Calculated properties

According to PBE+D3(BJ), As substituting for Ge (As_Ge) (next to 3 Ge and 1 Si) in Ge5SiC2 (#156) (substitution level 1/20) has a density of states within about 0.4 eV of the Fermi energy of 0.171 states/eV per atom.

According to r2SCAN+rVV10, the (010) surface of TaVO5 (P21/m) (9.3 Å film) has a valence band maximum below the vacuum level of 6.68 eV.

According to PBE, titanium monoselenide (#62) has a density of states within about 0.2 eV of the Fermi energy of 0.579 states/eV per atom.

At the optB88-vdW level, HfTiCN (#99) shows a formation energy from the elements of -1.61 eV/atom.

According to rev-vdW-DF2, a neutral vacant Se site (Vac_Se) in NiTeSe (#156) (27-atom cell, μi = μi(pure element)) has an energy of formation of 1.35 eV.

According to PET-MAD-S 1.6 (machine-learned potential), the (10-10) facet of moncheite (platinum ditelluride) (t_film = 7.0 Å) has a specific surface energy of 0.46 J m⁻².

According to PBEsol, the (110) facet of MoHfN2O2 (#12) (t_film = 11.2 Å) (remark: doubtful: the cells may differ in a second way, such as a distortion that only some of them made, so their differences needn't come from the stated change) has a calculated VBM–CBM gap of 1.45 eV.

According to PW91, MnFeCo (Fmm2) has a density of states within about 0.2 eV of the Fermi energy of 1.539 states/eV per atom, a mean Fermi speed of 2.431 10⁵ m/s, a near-EF spin polarization of 8.29 % and a max. atomic spin moment ms of 2.200 μB.

At the LAK level, Ni substituting for Fe (Ni_Fe) in FeLaSi (#129) (substitution level 1/8) shows a density of states within about 0.4 eV of the Fermi energy of 0.673 states/eV per atom.

According to WC, the (001) facet of lacunar spinel GaV4S8 (#216) (t_film = 9.6 Å) has a net spin moment of 0.23 μB/atom.

At the optB88-vdW level, hexagonal perovskite rubidium nickel chloride (remark: not the ground state) shows a net spin moment of 0.40 μB/atom.

At the MACE-MPA-0 (machine-learned potential) level, Ag substituting for Cd in cubic perovskite CsCdF3 (Pm-3m) (1 in 7) shows a substitution energy E_sub of 3.11 eV.